Computed values

With r2SCAN with semicore states, we obtain for a Ga atom (bonded to 4 O at 1.81 to 1.91 Å) in amorphous In-Ga-Zn oxide (In:Ga:Zn = 1:3:6) (defect-free, quenched sample 4) (remark: such values missed their lab check; a learned potential made the glass) a C_Q (e²qQ/h) of ⁷¹Ga of 21.4 MHz.

With DFT (r2SCAN), we obtain for cubic tantalum nitride (r2SCAN-relaxed structure) (remark: the lattice has imaginary phonons at 295 K in one or more functionals) a G/A (ballistic) across (001) of 1.48 ×10¹⁵ S/m², a G/A (ballistic) across (110) of 1.65 ×10¹⁵ S/m² and a G/A (ballistic) across (111) of 1.68 ×10¹⁵ S/m².